First-principles data

- amorphous form of InGaZnO4, O atom (neighbours Ga at 1.81 Å (which has 4 O), Zn at 1.95 Å (4 O), In at 2.06 Å (4 O); 2.67 Å from the defect) at an O vacancy (charge +1; the missing O was bonded to 2 In and 1 Zn; nearest metals In at 1.9 Å, In at 1.9 Å, Zn at 2.9 Å, Zn at 3.4 Å and Ga at 3.6 Å): r2SCAN (remark: a learned potential made the glass; this form is never the stable one in HSE06) net s spin on the atom (in its PAW sphere) 0.005 electrons, net p spin on the atom (in its PAW sphere) 0.068 electrons